Simulation summary

EAM (force field) run on Fe2AgMg3 (P4/mmm, no. 123) finished: wavenumber of the lowest-lying optical phonon at the Brillouin zone centre (negative if imaginary) = 64.97 cm⁻¹